Calculated properties

formula  space group  system  theory  magnetic moment [μB/atom]
Pd5Ni5Fe2  Pmmm, #47  1:1 superlattice  r2SCAN-L  0.94
Gd2MoO2  I4/mmm  -  rMS-RPBEl  3.61